DFT results

DFT-r2SCAN predicts that SrCuAuGe2 in I-4m2 has a wavelength (dip in reflectance) of 660 nm and a reflectance (dip in reflectance) of 33 %.